Computed values

formula	system	functional	remark	result
a-In–Ga–Zn–O with cation ratio In:Ga:Zn = 3:1:2	O atom (bonded to 2 In and 2 Zn; 2.82 Å from the defect) at an O vacancy holding one H (charge -1; as H on metal; the missing O was bonded to 3 In; nearest metals In at 1.9 Å, In at 2.2 Å, In at 2.2 Å, Zn at 3.5 Å and Zn at 3.5 Å)	HSE06 on r²SCAN geometries	such values missed their lab check; a learned potential made the glass; it may ionize in a larger cell; metals trap two of the electrons, and in HSE06 such forms are almost never as stable as charge +1; includes a lasting rearrangement of the glass	quadrupole coupling C_Q of ¹⁷O 1.94 MHz
hexagonal gallium mononitride	(V_N–B_Ga) defect complex, charge state +1, C_3v symmetry	RPBE at r²SCAN's lattice	-	mean distance from B to 3 N neighbours (for the defect's B) 1.524 Å
gas-phase proton-transfer reaction NbH2Cl3 + H2 → NbH3Cl2 + HCl	-	transition-state theory with Eckart tunneling on ωB97M-V//ωB97X-D3(BJ)	this method missed its lab check on rates	log10 of the reaction probability per collision (100 °C, high-pressure limit) -20.3; log10 of the reaction probability per collision (200 °C, high-pressure limit) -16.8; log10 of the reaction probability per collision (300 °C, high-pressure limit) -14.5; log10 of the reaction probability per collision (400 °C, high-pressure limit) -12.9
amorphous In-Ga-Zn oxide (In:Ga:Zn = 5:1:3)	O atom (neighbours Ga at 1.88 Å (which has 4 O), Zn at 2.06 Å (4 O), Zn at 2.12 Å (5 O), In at 2.25 Å (6 O)), defect-free, quenched sample 6, 1 eV broadening, energy scale calibrated to ZnO's measured peak	LAK with a full core hole on r²SCAN geometries	not checked against measurements; a learned potential made the glass	peak cross-section of the O K-edge absorption (1st of 2 peaks) 1.16 Mb; peak cross-section of the O K-edge absorption (2nd of 2 peaks) 0.83 Mb
rutile (titanium(IV) oxide)	Mn_Ti center, charge -1, spin 2, about D2h symmetry, nucleus: Mn with 6 O at 1.94 to 2.09 Å, part of the defect and with the most spin	r²SCAN on HSE06 geometries	transition-metal guests' couplings missed their lab check; the orbital term is left out, and may be large	isotropic ⁵⁵Mn hyperfine coupling a -106 MHz; axial ⁵⁵Mn hyperfine coupling b (A∥ = a + 2b) 27.2 MHz
H at an interstitial site in amorphous In-Si oxide (In:Si = 5:1 at. ratio)	155-atom cell, configuration 6, Fermi energy at the conduction band edge, ½H2 reference	HISS	a learned potential made the glass; not checked against measurements	formation energy at the most stable site (charge +1) -1.29 eV; formation energy at the most stable site (charge -1, counting only the hydride at -1) 0.24 eV
Si-doped BP (F-43m, 3.12% of P sites substituted, 1.3×10²¹ cm⁻³)	non-SOC calculation, ordered array of neutral impurities, host at its undoped r2SCAN lattice constants	HSE06 on r²SCAN geometries	not checked against measurements	dopant scattering potential for holes (rms matrix element times cell volume, between states 0.69 Å⁻¹ apart and 0.43 eV from the band edge) 64 eV Å³
Si dangling bond (backed by two O and one Si) with added CH3 near the interface of SiO2 on Si(110)	1.4 angstroms inside the SiO2 (amorphous) from interface 1	HSE06	one site in one model; the site was built around H, so may be tight; a lower structure may be missing; not checked against measurements	binding energy (positive if bound) relative to a free CH3 radical (charge 0 before and after) 3.18 eV; binding energy (positive if bound) relative to a free CH3 radical (Fermi level at the VBM of Si) 2.57 eV; binding energy (positive if bound) relative to a free CH3 radical (Fermi level at mid-gap of Si) 3.13 eV; binding energy (positive if bound) relative to a free CH3 radical (Fermi level at the CBM of Si) 3.18 eV